- gaseous CoCl2(C2H4), name: dichloro(ethylene)cobalt: r2SCAN-D4//ωB97X-D3(BJ) (remark: not checked against measurements) vertical ionisation energy (VIE) 8.97 eV, vertical electron affinity (VEA) 2.16 eV, adiabatic electron affinity (EA_a) 2.81 eV, vertical detachment energy (VDE) of the anion 3.05 eV